First-principles data

| compound | symmetry | theory | result |
|---|---|---|---|
| BaGeSi | Pmmm | HSE06 hybrid DFT | calculated band gap 0.00 eV |
| Mg11Ca3 | Immm | r2SCAN meta-GGA | permittivity at 633 nm (ε1) -17; permittivity at 633 nm (ε2) 11 |
| Ga3PdLa3 | C2/m | r2SCAN meta-GGA | electrons per atom (filled shells, La 5d) 2.0; band centre from the Fermi level (filled shells, La 5d) -1.73 eV; electrons per atom (filled shells, La 4f) 0.1; band centre from the Fermi level (filled shells, La 4f) -1.19 eV; electrons per atom (filled shells, Pd 4d) 9.2; band centre from the Fermi level (filled shells, Pd 4d) -3.14 eV |
| InSr6Ge2 | Immm | r2SCAN meta-GGA | states at the Fermi level 0.37 per eV per atom |